Simulation summary

formula; symmetry; method; result; expt.
Hf7Si; C2/m; DFT-r2SCAN; "mass density 12.64 g/cc; decomposition energy (negative if stable) 51 meV atom⁻¹; E_coh per atom 6.39 eV per atom; electronic density of states at the Fermi level N(EF) 0.58 per eV per atom"; -
LiLuO2; I4_1/amd; DFT-r2SCAN; "mass density 7.46 g/cc; decomposition energy (negative if stable) 8 meV atom⁻¹; E_coh per atom 6.03 eV per atom"; -
B3Cr2La2; R-3m; DFT-r2SCAN; "mass density 5.82 g/cc; decomposition energy (negative if stable) 108 meV atom⁻¹; E_coh per atom 5.02 eV per atom; electronic density of states at the Fermi level N(EF) 0.26 per eV per atom"; -
ScCr2As2; Pnma; r2SCAN+rVV10; "mass density 5.55 g/cc; decomposition energy (negative if stable) 205 meV atom⁻¹; E_coh per atom 4.17 eV per atom; electronic density of states at the Fermi level N(EF) 0.03 per eV per atom"; -
AlVO3; C2/c; r2SCAN+U; "mass density 4.04 g/cc; decomposition energy (negative if stable) 22 meV atom⁻¹"; -
F8SbV; P-1; r2SCAN+rVV10; "mass density 3.85 g/cc; decomposition energy (negative if stable) 30 meV atom⁻¹; E_coh per atom 4.27 eV per atom"; -
BiCu8; I4/mmm; DFT-r2SCAN; "mass density 9.99 g/cc; decomposition energy (negative if stable) 158 meV atom⁻¹; E_coh per atom 3.56 eV per atom; electronic density of states at the Fermi level N(EF) 0.32 per eV per atom"; -
Fe2CuGe; P-3m1; DFT-r2SCAN; "mass density 8.36 g/cc; decomposition energy (negative if stable) 17 meV atom⁻¹; E_coh per atom 4.31 eV per atom; electronic density of states at the Fermi level N(EF) 0.37 per eV per atom"; -
Fe8S8V; Fm-3m; DFT-r2SCAN; "mass density 4.28 g/cc; decomposition energy (negative if stable) 32 meV atom⁻¹; E_coh per atom 4.43 eV per atom; electronic density of states at the Fermi level N(EF) 0.42 per eV per atom"; -
AlO4P; P4/m; DFT-r2SCAN; "mass density 3.48 g/cc; decomposition energy (negative if stable) 371 meV atom⁻¹; E_coh per atom 5.55 eV per atom"; AlO4P (berlinite, P3121): density 2.62 g/cm³ (calculated from X-ray cell)
CN3Ta; Cmc2_1; r2SCAN+rVV10; "mass density 7.34 g/cc; decomposition energy (negative if stable) 221 meV atom⁻¹; E_coh per atom 6.58 eV per atom"; -
CsO2Tl; I-42d; DFT-r2SCAN; "mass density 6.99 g/cc; decomposition energy (negative if stable) -14 meV atom⁻¹; E_coh per atom 3.19 eV per atom"; -
Cr4Fe2Mn; I4/mmm; DFT-r2SCAN; "mass density 6.90 g/cc; decomposition energy (negative if stable) 255 meV atom⁻¹; E_coh per atom 3.53 eV per atom; electronic density of states at the Fermi level N(EF) 0.59 per eV per atom"; -
Au4Se3Tl2; Pmmn; optB86b-vdW; "mass density 10.42 g/cc; decomposition energy (negative if stable) -8 meV atom⁻¹"; -
Fe2MgY; P4/nmm; DFT-r2SCAN; "mass density 4.66 g/cc; decomposition energy (negative if stable) 29 meV atom⁻¹; E_coh per atom 3.82 eV per atom; electronic density of states at the Fermi level N(EF) 0.78 per eV per atom"; -
CaMoNiO6; P-1; r2SCAN+U; "mass density 4.47 g/cc; decomposition energy (negative if stable) 72 meV atom⁻¹"; -
CuSi3; C2/m; DFT-r2SCAN; "mass density 3.50 g/cc; decomposition energy (negative if stable) 49 meV atom⁻¹; E_coh per atom 4.45 eV per atom; electronic density of states at the Fermi level N(EF) 0.07 per eV per atom"; -
Cu20Zn3Be7O40; P3m1; DFT-r2SCAN; "mass density 5.61 g/cc; decomposition energy (negative if stable) 73 meV atom⁻¹; E_coh per atom 4.29 eV per atom"; -
MoGa2Si; C2/c; DFT-r2SCAN; "mass density 6.26 g/cc; decomposition energy (negative if stable) 123 meV atom⁻¹; E_coh per atom 4.16 eV per atom; electronic density of states at the Fermi level N(EF) 0.26 per eV per atom"; -
SrLa2Re4O12; Pmm2; DFT-HSE06; mass density 8.72 g/cc; -
Ga3Se4; P2/c; r2SCAN+rVV10; "mass density 4.90 g/cc; decomposition energy (negative if stable) 27 meV atom⁻¹; E_coh per atom 3.51 eV per atom"; -
O2P; Pnma; r2SCAN+rVV10; "mass density 2.92 g/cc; E_coh per atom 5.09 eV per atom"; O2P (orthorhombic): density 2.539 g/cm³ (293 K)
CCa3Se; P3m1; DFT-r2SCAN; "mass density 2.43 g/cc; decomposition energy (negative if stable) 100 meV atom⁻¹; E_coh per atom 4.20 eV per atom"; -
AuS5SbTa; P-1; r2SCAN+rVV10; "mass density 5.86 g/cc; decomposition energy (negative if stable) 59 meV atom⁻¹; E_coh per atom 4.33 eV per atom; electronic density of states at the Fermi level N(EF) 0.10 per eV per atom"; -